DFT results

Calculations on GeMgSb$_2$ (space group I$\bar{4}$2d, #122) with r2SCAN+rVV10 yield a theoretical bandgap energy of 0.75 eV.
Calculations on Cs2LiMn(CN)6 (space group Fm-3m) with DFT-r2SCAN yield a maximum spin moment within an atomic sphere of 1.63 μ_B.
Calculations on ZrNi3Zn9 (space group C2/m) with DFT-r2SCAN yield a volume-specific absorption cross-section σ$_{abs}$/V of a small sphere in H₂O (400–700 nm) of 17 μm²/μm³ and a volume-specific absorption cross-section σ$_{abs}$/V of a small sphere in H₂O (700–1350 nm) of 4.9 μm²/μm³.
With r2SCAN+U, we obtain for Mn$_2$NbO$_{12}$V$_3$ (space group Pm, #6) a μ_0M_s of 0.56 T.